Calculated properties

According to r2SCAN+rVV10 with HSE06 band edges, hafnium trisulfide/MoSi2N4 bilayer has a conduction-band offset (HfS3 minus MoSi2N4) of -1.046 eV.
At the r2SCAN+rVV10 with HSE06 band edges level, MoxW1−xSe2 (x = 0.75)/WSSe bilayer shows a conduction-band offset (Mo0.75W0.25Se2 minus WSSe) of -0.413 eV.
At the r2SCAN+rVV10 with HSE06 band edges level, In2Se3-oct on GeH (remark: unreliable, as it has next to no gap) shows a conduction-band offset (In2Se3-oct minus GeH) of -1.737 eV.
At the r2SCAN+rVV10 with HSE06 band edges level, palladium diselenide/tungsten sulfoselenide bilayer shows a conduction-band offset (PdSe2 minus WSeS) of 0.277 eV.